1. structure consisting of two bcc Mo(110) leads separated by 4 monolayers of bcc W(110), listed bottom to top, strain ≤ 0.4%, close-packed rows parallel: DFT-r2SCAN (remark: an idealized interface) σ_Bader(Mo, bottom) 0.7 e/nm², net Bader charge per unit area of the W -1.4 e/nm², Bader charge per area on the upper Mo (positive = electron loss) 0.7 e/nm²